{"formula": "Ru3O8", "sg": "P21/c", "xc": "r2SCAN", "net magnetization [μB/atom]": 0.00}
{"formula": "PbSn6GeS8", "sg": "R3", "xc": "optB88-vdW", "net magnetization [μB/atom]": 0.00}
{"formula": "barium zirconium selenide", "sg": "Pnma", "xc": "r2SCANh", "net magnetization [μB/atom]": 0.00}
{"formula": "PbIr4Te3", "sg": "P63/mmc", "xc": "r2SCAN", "net magnetization [μB/atom]": 0.00}
{"formula": "Sn2NbSiS6", "sg": "P1", "xc": "r2SCAN+rVV10", "net magnetization [μB/atom]": 0.00}
{"formula": "RuAl2Sn4", "sg": "P4/mmm", "xc": "r2SCAN", "net magnetization [μB/atom]": 0.00}
{"formula": "Y2Pt3Si", "sg": "P-1", "xc": "r2SCAN", "net magnetization [μB/atom]": 0.00}
{"formula": "TaRh3Ge3", "sg": "Pnma", "xc": "r2SCAN", "net magnetization [μB/atom]": 0.00}
{"formula": "Ta3Ni2Ga", "sg": "C2/m", "xc": "r2SCAN", "remark": "the magnetic order is undecided", "net magnetization [μB/atom]": 0.01}
{"formula": "Ni3Cu3Te", "sg": "Amm2", "xc": "r2SCAN", "remark": "the magnetic order is undecided", "net magnetization [μB/atom]": 0.08}
{"formula": "Li2BeTc4N8", "sg": "R-3m", "xc": "r2SCANh", "net magnetization [μB/atom]": 0.00}
{"formula": "PdHgSn", "sg": "F-43m", "xc": "r2SCAN", "net magnetization [μB/atom]": 0.00}
{"formula": "Cu4(SO4)Te", "sg": "P21/c", "xc": "r2SCAN+rVV10", "remark": "the magnetic order is undecided", "net magnetization [μB/atom]": 0.05}
{"formula": "Cs3AuSn4", "sg": "P-4m2", "xc": "r2SCAN", "net magnetization [μB/atom]": 0.00}
{"formula": "SrSn2", "sg": "P63/mmc", "xc": "r2SCAN+rVV10", "net magnetization [μB/atom]": 0.00}
{"formula": "Ta3Re2C3", "sg": "I4/mmm", "xc": "r2SCAN", "net magnetization [μB/atom]": 0.00}